Computed values

[DFT (LDA)] CdMn2Br6 in P-31m (remark: doubtful: it includes the strain energy of another functional's geometry): E_f = -0.89 eV per atom